Calculated properties

| Crystal | Case | Functional | Remark | Bader charge on the reacting Pt atom in the transition state [e] | Bader charge on the reacting Mo atom in the transition state [e] | Bader charge on the reacting Cl atom in the transition state [e] |
|---|---|---|---|---|---|---|
| pristine Pt(111) surface | reaction MoCl5 → MoCl4* + Cl* (dissociative adsorption), 1.07 nm² cell | r²SCAN+rVV10 | its electronic state is in doubt | -0.22 | 1.71 | -0.39 |